Calculated properties

Compound; Symmetry; System; Method; Remark; Result
wurtzite ZnO; P63mc; Cu on Zn's site next to a vacancy of Zn, net spin 2 μB at charge -1 and 1 μB at charge -2, in a metastable form at charge -1; DFT (r2SCAN); "from an extrapolated curve; such barriers missed their lab check, and real ones can be far lower"; Eb,p (classical, CC diagram, q = -2 before capture) 0.19 eV
h-BN; P63/mmc; Al on B's site next to Al on B's site, at the measured lattice, charge +1, spin 1/2, about C2 symmetry, nucleus: N with 3 B at 1.43 to 1.47 Å, 2.42 Å from the atom with the most spin, mean of 2 alike; DD-PBE0 on HSE06 geometries; -; "¹⁴N isotropic hyperfine coupling constant 4.13 MHz; dipolar hyperfine coupling T of ¹⁴N (A∥ = A_iso + 2T) 1.88 MHz; ¹⁴N nuclear quadrupole coupling constant 0.58 MHz; net unpaired spin inside the atomic Voronoi polyhedron 0.028 electrons"
polar orthorhombic (Pca21) HfO2 with Al on 3.12% of the cation sites, Y on 3.12% of the cation sites and compensating vacancies on 1.56% of the O sites; -; stress-free, one quasi-random Hf30AlYO63 cell, single domain, axis 1 the long one and 3 along the polarization as counted from fluorite; DFT (LDA); not checked against measurements; "elastic constant C11 384 GPa; elastic constant C22 400 GPa; elastic constant C33 395 GPa; elastic constant C23 136 GPa; elastic constant C13 122 GPa; elastic constant C12 155 GPa"
HCOOH* → COOH* + H* on Rh(211) already carrying 9.4 × 10¹⁴ CO/cm²; -; slab area 1.07 × 10⁻¹⁴ cm² per cell; harmonic transition-state theory on rev-vdW-DF2; "this method missed its lab check on clean surfaces' barriers; the barrier may be too high, as the path starts above the reactants' lowest state; any barrier to entering the layer is left out"; log10 of the reactive sticking coefficient at 300 °C, neglecting site blocking by the layer -5.7
amorphous In-Ga-Zn oxide (In:Ga:Zn = 2:3:1); -; "O atom (bonded to 3 In and 1 Ga; 3.01 Å from the defect) at an O vacancy (charge 0; the missing O was bonded to 2 In and 2 Ga; nearest metals Ga at 1.7 Å, In at 1.9 Å, Ga at 2.6 Å, In at 2.7 Å and Ga at 3.6 Å)"; DFT (r2SCAN); "not checked against measurements; a learned potential made the glass; with the core hole its sign may differ"; "O 1s XPS binding energy shift (initial-state approximation) referenced to the mean of all O sites in the defect-free film 0.66 eV; O 1s binding energy shift in the initial-state approximation, relative to the same atom without the defect 0.17 eV"
OsAl; No. 221; free-standing wire, 0.99 nm across and running along [110],, modeled as a periodic Al12Os12 cell of 24 atoms; RPBE on rescaled r2SCAN geometries; "this method missed its lab check on elements' work functions; partly reconstructed from the ideal cut"; work function 4.33 eV
monoclinic HfO2; P21/c; Nb on Hf's site next to interstitial F, charge -2, spin 1, about C1 symmetry, nucleus: F with 3 Hf at 2.19 to 2.40 Å and 5 O at 2.28 to 2.51 Å, part of the defect, 3.26 Å from the atom with the most spin; hybrid DFT (HSE06); -; "net unpaired spin inside the atomic Voronoi polyhedron 0.007 electrons; net p-electron spin within the atom's projector augmented-wave sphere 0.001 electrons"
indium zinc oxide (amorphous, 2 In per 1 Zn); -; "O atom (bonded to 3 In and 1 Zn; 2.67 Å from the defect) at an O vacancy holding two H (charge +2; as one H on metal and a hydroxyl; the missing O was bonded to 4 In; nearest metals In at 1.9 Å, In at 2.0 Å, In at 2.4 Å, In at 2.6 Å and In at 3.3 Å)"; HSE06 on r2SCAN geometries; "such values missed their lab check; a learned potential made the glass; includes a lasting rearrangement of the glass; the sign means little, as η is near 1"; C_Q(¹⁷O) -2.55 MHz
a-In2O3; -; "In atom (bonded to 6 O; 3.50 Å from the defect) at an O vacancy (charge 0; the missing O was bonded to 3 In; nearest metals In at 1.8 Å, In at 2.0 Å, In at 2.6 Å, In at 3.5 Å and In at 3.8 Å)"; DFT (r2SCAN); "not checked against measurements; a learned potential made the glass; the structure isn't a minimum in HSE06; with the core hole its sign may differ"; "In 1s XPS binding energy shift (initial-state approximation) referenced to the mean of all In sites in the defect-free film -0.26 eV; In 1s binding energy shift in the initial-state approximation, relative to the same atom without the defect 0.05 eV"
Si2H6 adsorbed on Ni/Si-terminated NiSi(111) precovered with 1.7 CH2CHCH2 per nm²; -; 1.16 nm² cell; rev-vdW-DF2; "this method missed its lab check on clean surfaces; an adsorbed state may be short-lived; it may split as it lands; it binds differently on the clean surface"; ΔE_ads relative to the clean surface (positive = weaker adsorption) -0.03 eV
amorphous In-Ga-Zn oxide (In:Ga:Zn = 1:1:4); -; "O atom (bonded to 2 In and 2 Zn; 3.08 Å from the defect) at an O vacancy holding two H (charge +2; as one H on metal and a hydroxyl; the missing O was bonded to 1 In, 1 Ga and 2 Zn; nearest metals Ga at 1.9 Å, Zn at 2.0 Å, In at 2.6 Å, Ga at 3.3 Å and Zn at 3.5 Å)"; DFT (r2SCAN); "not checked against measurements; a learned potential made the glass; the structure isn't a minimum in HSE06; without the cell's charged background, about 0.2 eV higher per unit of positive charge; with the core hole its sign may differ"; "O 1s XPS binding energy shift (initial-state approximation) referenced to the mean of all O sites in the defect-free film -0.02 eV; O 1s binding energy shift in the initial-state approximation, relative to the same atom without the defect -0.01 eV"
decomposition of surface-bound CH3NH2 to surface-bound CH2NH2 and hydrogen adatom on Pt(111); -; -; rev-vdW-DF2; not checked against measurements; reaction energy E_rxn, non-interacting separate adsorbates -0.07 eV